First-principles data

Crystal & Symmetry & Method & Vibrational free energy (200 K) [meV/atom] \\
\hline
Bi2In3S7 & Cmc2_1, #36 & r2SCAN+rVV10 & -2 \\